Computed values

MgCoCrS4 (#74) | MVS | maximum spin magnetic moment on a single atom 3.040 μB
La4SbSe2S (#69) | DFT-r2SCAN | average distance from S to its 6 nearest neighbors 3.046 angstrom